DFT results

## Ta₂O₅-ZrO₂ glass (molar ratio 39.9:60.1)
r2SCAN meta-GGA results
remark: a learned potential made the glass
ε(0): 22.537

## In₂O₃-WO₃ glass (29.1 mol% WO₃, balance In₂O₃)
r²SCAN+rVV10 results
remark: a learned potential made the glass
electronic dielectric constant ε_el: 4.46
static permittivity ε_s: 18.6

## HfO₂-Al₂O₃-ZrO₂ glass (molar ratio 52.5:25:22.5)
r2SCAN meta-GGA results
remark: a learned potential made the glass
ε(0): 15.921

## In₂O₃-HfO₂ glass (molar ratio 80.2:19.8)
r²SCAN with HSE06's shift results
remark: a learned potential made the glass
optical constant n at 633 nm: 2.113